First-principles data

According to RPBE//r2SCAN+rVV10, the etch step (*O)3SiF + HBr(g) → (*O)2SiBrF + *OH (HBr breaking the Si-O back bond) on OH-functionalized amorphous SiO2 at 4.1 OH/nm² (Si site, starting coordination 1 F (1.58 Å) + 3 O (1.60, 1.61, 1.63 Å), rupture of the 1.63 Å bond, lateral cell area 1.45 nm²) (remark: r2SCAN+rVV10 missed its lab check on barriers; one patch of a glass that a learned potential made; one site of one small amorphous model; the reference surface relaxed to a lower form; the surface is metastable, as it has a lower form) has a ΔE‡ relative to the adsorbed reactants of 1.12 eV, a barrier height relative to the separated reactants of 1.34 eV, a ΔE‡_rev of 1.87 eV and an overall barrier height (largest energy of any state relative to any preceding state) of 1.34 eV.

According to ωB97M-V//r2SCAN+rVV10, the ligand transfer F* + AlCl3 → Cl* + AlFCl2, which hands Cl to a top Al atom (originally bonded to 4 F and 2 O) on amorphous AlOF (1.39 nm² cell) (remark: r2SCAN+rVV10 missed its lab check on barriers; a higher saddle may lie on the way; one site of one small amorphous model; the saddle covers only part of the step; the saddle may be that of another motion; the starting site has a lower form) has an intrinsic barrier from the adsorbed state of 1.19 eV, a TS energy relative to separated reactants of -0.59 eV and a reverse barrier height referenced to the adsorbed products of 1.07 eV.

According to RPBE//r2SCAN+rVV10, the etch step (*Si)2SiBr2 + HF(g) → (*Si)SiBr2F + *SiH (HF breaking the Si-Si back bond; once the site has reacted with 1 Br2) on Br/Si(100)-(2×1) with Br-Si-Si-Br dimers (computational cell spanning 1.18 nm² in the surface plane) (remark: r2SCAN+rVV10 missed its lab check on barriers; includes the strain of a crowded layer; one ligand starts as a bridge to another atom) has a ΔE‡ relative to the adsorbed reactants of 2.05 eV, a barrier height relative to the separated reactants of 2.04 eV and a ΔE‡_rev of 2.17 eV.

According to PBE0-D3(BJ) on r2SCAN+rVV10 geometries, the reaction Ta-O + H2S → Ta-SH + H-O of one molecule with one Ta-O bond in amorphous Ta2O5 (at one 1.94 Å bond picked for a low product, with the attacked Ta bonded to 6 O, and the leaving O to 2 Ta at an angle of 133° to the bond) (remark: barely checked against measurements; a learned potential made the glass; other bonds change too; probably about 0.2 eV too low, to judge by coupled cluster on molecules; the search is unsure in glasses with a metal; includes the molecule's move from another atom, where it may react more easily; the attacked bond doesn't fully break; a higher saddle may lie on the way) has a barrier to reaction from the molecule's energetically most favourable state beside the bond of 3.64 eV.

According to rev-vdW-DF2//r2SCAN+rVV10, the etch step (*N)2(*NH)SiF + HCl(g) → (*N)(*NH)SiClF + *NH (HCl breaking the Si-N back bond (to *N)) on amorphous Si3N4 terminated with 4.3 F atoms and 4.3 NH groups per nm² (Si site, starting coordination 1 F (1.59 Å) + 3 N (1.69, 1.80, 1.84 Å), rupture of the 1.80 Å bond, lateral cell area 1.16 nm²) (remark: r2SCAN+rVV10 missed its lab check on barriers; its edge-sharing tetrahedra may be unusually reactive; one patch of a glass that a learned potential made; one site of one small amorphous model; the surface is metastable, as it has a lower form) has a ΔE‡ relative to the adsorbed reactants of 1.12 eV and a barrier height relative to the separated reactants of 0.73 eV.

According to r2SCAN+rVV10, the reaction C2H5* → H* + C2H4(g) (β-hydride elimination; the group's β H atom goes to the In atom that bore the alkyl) at two neighbouring top atoms (In-C2H5 and In-H) on otherwise H-covered InN(0001) (H on three top atoms in four, 1.30 nm² cell) (remark: not checked against measurements) has an energy barrier of 1.11 eV, an activation energy of the reverse reaction starting from an intermediate of 1.05 eV and a max(E_j − E_i) over all states i and later states j of the reaction path, including the desorbed state of 1.57 eV.

At the r2SCAN+rVV10 level, the reaction Sb(CH3)3(g) → Sb(CH3)2* + CH3* (dissociative adsorption; Sb(CH3)2 goes to the As atom and CH3 to the Al atom) at two bonded surface atoms (bare Al and bare As) on clean AlAs(110) (1.36 nm² cell) (remark: this method missed its lab check on barriers; a higher saddle may lie on the way) shows a barrier height ΔE‡ referenced to the adsorbed reactant state of 1.58 eV, an E_TS relative to the separated reactants of 0.31 eV and a ΔE‡_rev of 1.96 eV.

According to r2SCAN+rVV10, the reaction TiCl4 → TiCl3* + Cl* (dissociative adsorption) on bare MgO(100) (1.41 nm² cell) (remark: this method missed its lab check on barriers; the saddle covers only part of the step) has a forward reaction barrier from the adsorbed state of 0.96 eV and a transition state energy with respect to the isolated reactants of -1.35 eV.